{"compound": "Fe3Co4NiB4", "space_group": "Cm", "method": "optPBE-vdW", "density of states within about 0.4 eV of the Fermi level [states/eV per atom]": 0.913, "spin polarisation near the Fermi level [%]": -42.83, "largest spin moment on one atom [μB]": 2.110}
{"compound": "TaNbV₂O₆", "space_group": "R3", "system": "W substitutional on Ta (W_Ta), 1 in 4", "method": "hybrid DFT (HSE06)", "density of states within about 0.4 eV of the Fermi level [states/eV per atom]": 0.058, "spin polarisation near the Fermi level [%]": -97.23, "net spin moment of the cell [μB]": 15, "largest spin moment on one atom [μB]": 2.284}